Computed values

A pair made of an As-for-Si substitution and a F-for-O substitution in α-quartz SiO2 (#154) (charge +1, spin 1/2, about C1 symmetry, nucleus: O with 2 Si at 1.64 Å, 2.59 Å from the atom with the most spin) was studied in DD-PBE0 on HSE06 geometries (remark: this charge is never the stable one; the sign means little, as η is near 1), where its ¹⁷O C_Q equals -4.83 MHz.
An As-for-O substitution in monoclinic HfO2 (charge 0, spin 1/2, on the O site with 3 Hf at a mean 2.08 Å, about C1 symmetry, nucleus: O with 3 Hf at 2.07 to 2.21 Å, 2.59 Å from the atom with the most spin) was studied in PBEsol on HSE06 geometries (remark: this charge is never the stable one; the sign means little, as η is near 1), where its ¹⁷O C_Q equals -1.19 MHz.